Computed values

r2SCAN on r2SCAN+rVV10 geometries gives a Mg atom (in C5H5Mg; bonded to 5 C, and to 2 Cl of the surface) of reacted MgCp2 (turned into C10H10ClMg (with Cl from the slab, on Cl and Si)) on (2×1)-reconstructed Si0.5Ge0.5(100) with each dimer atom capped by a single Cl (adsorbed at an areal density of 0.82/nm²) (remark: one random arrangement of the alloy; other products may be lower) a Bader charge on Mg in the ground state of 1.66 e, a QTAIM charge of Mg in the presence of the core hole, including the hole's charge of 2.06 e and a Bader electrons gained by the adsorbate upon core-hole creation (overestimates the charge transfer) of 0.27. r²SCAN predicts that Mg_i diffusion in Ta2N (P-31m, #162) has a net atomic charge of Mg from Bader analysis, lowest-energy state of 1.37 e, a magnetic moment of the magnesium atom in the minimum-energy configuration of 0 μB, a defect relaxation volume in the ground state of 16.2 Å³, a shortest Mg-N distance in the lowest-energy state of 2.22 Å and a shortest Mg-Ta distance in the lowest-energy state of 2.38 Å.